Calculated properties

formula  space group  theory  calculated band gap [eV]
Zn15Hf16RuO48  R3  HSE  3.41
monoclinic LaBiO4  P2_1/c, #14  HSE  2.20
Co3V2O8  R-3m  r2SCAN+U  2.29
tetragonal CuNiMn2S4  I-42m, #121  HSE  0.52
triclinic Ca3Mg3Te2O12  P1, #1  HSE  5.13
cubic Na3BiSe4  I-43m, #217  HSE  0.76
TiGe23N32  P-43m  r2SCANh  3.33
tapiolite FeTa2O6  -  HSE  2.46
CsTlP2S6  Pmmn  HSE  2.86
rhombohedral NiGaS2Cl  R3m, #160  HSE  2.97
triclinic Mn4Fe(OH)10F9·2H2O  P1, #1  r2SCAN+rVV10  1.42
trigonal ZnHfN2  P3m1, #156  an optimally tuned hybrid with spin-orbit coupling  3.34
monoclinic CuZn4AlS6  P2_1, #4  HSE  3.08
monoclinic Cs2Rb3Sr2Ta2O8F3  C2, #5  HSE  5.08
monoclinic CeZr6Sn16TcO48  C2/m, #12  PBE0  3.73
orthorhombic KCoB3O6  C222_1, #20  HSE  4.73